When a surface Hf atom (bonded to 6 O, and to O of the adsorbate; 2.0 Å below the adsorbate-free surface's top heavy atom) beside intact adsorbed H2O on (-111) face of monoclinic-phase HfO2 hydroxylated to 2.3 terminal and 2.3 bridging OH nm⁻² with 2.3 coadsorbed H2O nm⁻² (coverage 0.76 per nm²) is calculated with r2SCAN+rVV10, the shortest Hf–O bond is 2.04 Å, the longest Hf–O bond length is 2.23 Å and the Hf–O(ads) bond length is 2.28 Å.

We ran r2SCAN+rVV10 on a Hf atom (in C2H3Cl2HfO2; bonded to 2 O and 2 Cl, and to 2 O of the surface) of the adsorbed product of the step O-HfCl3* + AcOH → O-HfCl2(OAc)* + HCl (earlier: HfCl4 binds at O-H and loses Cl as HCl) on α-cristobalite SiO2(101) with 4.9 single silanols per nm² (coverage 0.61 per nm²) (remark: the product may have lower forms) and found that its shortest Hf–O bond is 2.16 Å, its longest Hf–O bond length is 2.25 Å, its shortest Hf–Cl bond is 2.33 Å, its longest Hf–Cl bond length is 2.38 Å, its minimum Hf–O bond distance to the substrate is 1.94 Å and its maximum bond length r_max(Hf–O_surf) is 2.37 Å.